Calculated properties

r2SCAN+rVV10 run on amorphous InGaZnO4 bearing 6.9 OH groups per square nanometer, surface O atom (bonded to Zn and Ga, and to Si of the adsorbate; 0.5 Å below the adsorbate-free surface's top heavy atom) beside intact adsorbed SiH2(NHtBu)2, surface concentration Γ = 0.43 nm⁻² (remark: one small patch, and a learned potential made the glass; the surface is metastable, as it has a lower form; a bond of the surface opens) finished: d_O-Zn = 1.92 angstrom, d_O-Ga = 1.95 angstrom, length of the O-Si bond to the adsorbed species = 1.71 angstrom